Simulation summary

Calculations on the neutral point defect Cu_i in PtRuBaO6 [P312] (27-site supercell) with BEEF-vdW yield a density of states within about 0.4 eV of the Fermi energy of 0.416 states/eV per atom, an electron spin polarization in an energy window around EF of 20.64 %, a total spin moment ms of the cell of 6.992 μB and a maximum atom-resolved spin moment of 1.567 μB.